DFT results

the aqueous equilibrium [Ni(H2O)6]²⁺ + C6H5O⁻ ⇌ [Ni(C6H5O)(H2O)5]⁺ + H2O, ligand, in any protonation state: phenolate
functional: r2SCAN-D4/SMD//B3LYP-D4 with no outer waters
remark: the same calculation in ωB97M-V/SMD missed its lab check; the method's mean absolute error on like measurements is 8.8 log units
log10 of the binding constant at 25 °C: 8.2

the aqueous equilibrium [Zn(H2O)6]²⁺ + C5H7O2⁻ ⇌ [Zn(C5H7O2)(H2O)4]⁺ + 2 H2O, ligand, in any protonation state: acetylacetonate
functional: r2SCAN-D4/SMD//B3LYP-D4 with no outer waters
remark: the same calculation in ωB97M-V/SMD missed its lab check; the method's mean absolute error on like measurements is 8.8 log units
log10 of the binding constant at 25 °C: 13.8

[Hg(H2O)6]²⁺ + NH2OH ⇌ [Hg(NH2OH)(H2O)5]²⁺ + H2O in water, ligand, in any protonation state: hydroxylamine
functional: PBE0-D3(BJ)/SMD//B3LYP-D4 with 12 explicit outer waters
remark: the same calculation in ωB97M-V/SMD missed its lab check; the method's mean absolute error on like measurements is 2.2 log units
log10 of the binding constant at 25 °C: 7.6

ligand exchange [Cu(H2O)6]²⁺ + C3H2O4²⁻ ⇄ [Cu(C3H2O4)(H2O)3]⁰ + 3 H2O in aqueous medium, ligand, in any protonation state: malonate
functional: LC-ωPBE-D3(BJ)/SMD//B3LYP-D4 with no outer waters
remark: the same calculation in ωB97M-V/SMD missed its lab check; the method's mean absolute error on like measurements is 8.8 log units
log10 of the binding constant at 25 °C: 20.7